[PBE+D3(BJ)] BiSbSe2Te, 2D slab, bilayer, 180° twist, Se on top of Sb: CBM depth below vacuum = 4.7 eV
[PBEsol+D3] CdCl2, 2D slab, parallel-stacked bilayer with Cl directly above non-interfacial Cl: CBM depth below vacuum = 4.4 eV
[r²SCAN] InSe, 2D slab, bilayer, 180° twist, Se on top of Se: CBM depth below vacuum = 4.4 eV
[BLYP+D3(BJ)] ordered InSe0.5S0.5, 2D slab, bilayer, 180° twist, S on top of In (remark: doubtful): CBM depth below vacuum = 4.4 eV
[rSCAN] GeBiSbS4, sheet (remark: doubtful): CBM depth below vacuum = 6.1 eV
[HSE03] AsSbSe2Te, 2D slab, bilayer, 180° twist, Se on top of As (remark: doubtful: the k-points may have missed a band edge, or a crossing of bands): CBM depth below vacuum = 4.7 eV
[r²SCAN] ordered InTe0.5Se0.5, 2D slab, two stacked monolayers, same orientation, selenium over hollow sites (remark: doubtful): CBM depth below vacuum = 4.1 eV
[optB88-vdW] WS2, 2D slab, two monolayers stacked with a 180° twist, sulfur over hollow sites: CBM depth below vacuum = 4.2 eV
[HSE] Bi2SeTe2, sheet, two layers, turned 180°, Te over Bi (remark: doubtful): CBM depth below vacuum = 4.5 eV
[GGA-PBE] WSSe, 2D slab (remark: doubtful): CBM depth below vacuum = 3.9 eV
[HSE] PbSe, sheet (remark: doubtful): CBM depth below vacuum = 4.2 eV
[r2SCAN+rVV10] WSe2, 2D slab, 2L, parallel orientation, Se eclipsing Se: CBM depth below vacuum = 3.7 eV
[PBE+D3] Ga2TeSe, sheet, two layers, turned 180°, Se over Ga (remark: doubtful): CBM depth below vacuum = 3.7 eV
[vdW-DF-C09] PtO2, 2D slab, bilayer, 180° twist, O on top of O: CBM depth below vacuum = 5.5 eV
[PBE+D3(BJ)] Zn2PBr, 2D slab, 2L, parallel orientation, Br eclipsing Br (remark: doubtful): CBM depth below vacuum = 4.2 eV
[DFT-LDA] BiAsSe2Te, 2D slab, bilayer, 180° twist, Te on top of Bi (remark: doubtful): CBM depth below vacuum = 5.4 eV